DFT results

hydroxylated m-HfO2(001) slab with 7.6 bridge-bonded OH per nm² of surface, O atom (in C5HF6O2; bonded to C, and to Hf of the surface) of reacted hexafluoroacetylacetone (enol) (split into C5HF6O2 (on Hf) and H (on O)), θ = 0.95 nm⁻²
functional: r2SCAN ΔSCF on r2SCAN+rVV10 geometries
remark: its lab check passed, but had no case like this; other products may be lower
O 1s BE (vs. E_vac of the adsorbate-free surface, one-point calibration to experiment): 537.04 eV
ΔEB(O 1s) relative to the substrate line: 1.73 eV
initial-state contribution to the O 1s core-level shift relative to the substrate peak: 0.99 eV
final-state (screening) contribution to the O 1s binding energy shift from the substrate line: 0.74 eV